* Rh2CoSr2 (P-3m1): r2SCAN theoretical band gap E_g 0.0 eV
* LiF (Fm-3m): HSE06 theoretical band gap E_g 11.7 eV [experimental value: band gap = 13.6 eV (direct, at zone centre)]
* CuK2CsGe4 (Pnma): HSE06 theoretical band gap E_g 0.8 eV
* gamma-InSe (R3m): G0W0 with spin-orbit coupling theoretical band gap E_g 1.4 eV [experimental value: band gap = 1.32 eV (rhombohedral, indirect)]
* Pb2FeSb (I4/mmm): r2SCAN+rVV10 theoretical band gap E_g 0.0 eV